DFT results

C dangling-bond center (C occupying an outermost-layer Si site, three back bonds to C) near the interface in model 4 of SiO2 on the (0001) and (000-1) faces of 4H-SiC, 0.9 Å into the 4H-SiC from interface 1, the Si face, (0001), of 4H-SiC against SiO2, total charge 0, reaction: C• + HCl → C-Cl + H; DFT-HSE06 (remark: one path at one site in one model; not checked against measurements); ETS − EIS 1.42 eV; activation energy of the reverse reaction 0.25 eV; reaction energy, ΔE 1.17 eV
three-coordinated Si defect (2 × Si, 1 × O neighbors) near the interface of Si(001) with a SiO2/HfO2 stack, SiO2 next to the Si, 0.6 Å into the Si from interface 1, the upper (001) face of Si against SiO2, total charge 0, reaction: Si-H + NH3 → Si-NH2 + H2; HISS (remark: one path at one site in one model; not checked against measurements); ETS − EIS 1.72 eV; activation energy of the reverse reaction 1.71 eV; reaction energy, ΔE 0.01 eV
near-interfacial oxygen vacancy in the SiO2/Si(001) system, 1.3 Å into the amorphous SiO2 from interface 1, total charge +1, reaction: Si-H-Si → Si-Si + H on a nearby anion; DFT-r2SCAN (remark: one path at one site in one model; not checked against measurements); ETS − EIS 2.28 eV
a regular Al-O bond near the interface of amorphous Al2O3 on bixbyite In2O3(001), 2.0 Å into the amorphous Al2O3 from interface 2, total charge 0, reaction: Al-O + H2 → Al-H + H-O; HISS (remark: one path at one site in one model; may include a change elsewhere in the stack; not checked against measurements); ETS − EIS 0.45 eV; activation energy of the reverse reaction 0.69 eV; reaction energy, ΔE -0.24 eV
defect-free In-O bonding site near the interface of an a-SiO2 film on a-InGaZnO4 (model 2), 0.2 Å into the amorphous SiO2 from interface 2, total charge 0, reaction: In-O + H2O → In-OH + H-O; HISS (remark: one path at one site in one model; the bonds that change differ from those named; the reactants have a lower arrangement; not checked against measurements); ETS − EIS 0.76 eV; reaction energy, ΔE 0.20 eV
SiO2 on biaxially strained Si0.75Ge0.25(001) (in-plane lattice constant of Si), Si dangling bond (backed by two Si and one Ge, a centre of the Pb family) near the interface, 0.9 Å into the Si0.75Ge0.25 from interface 1, total charge 0, reaction: Si-H + H2O → Si-OH + H2; r²SCAN+rVV10 (remark: one path at one site in one model; an end point may not be fully relaxed; the reactants have a lower arrangement; not checked against measurements); ETS − EIS 1.39 eV; reaction energy, ΔE -0.41 eV
N DB with three Ga back bonds near the Al2O3/(0001) GaN interface, 1.1 Å into the GaN from interface 2, the N face, (000-1), of GaN against Al2O3, total charge 0, reaction: N-H + H′2 → N-H′ + HH′; r²SCAN+rVV10 (remark: one path at one site in one model; not checked against measurements); ETS − EIS 1.82 eV; activation energy of the reverse reaction 1.81 eV; reaction energy, ΔE 0.00 eV
As dangling bond (back-bonds to one As, one Ga and one In) near Al2O3 on In0.5Ga0.5As(001) with an As-terminated surface, 1.4 Å into the In0.5Ga0.5As from interface 2, the lower As-terminated (001) face of In0.5Ga0.5As against Al2O3, total charge 0, reaction: among the atoms of As• + H2O, a step that breaks O-H and forms As-H; LC-ωPBE (remark: one path at one site in one model; a more direct path may be much lower; the reactants have a lower arrangement; not checked against measurements); ETS − EIS 0.25 eV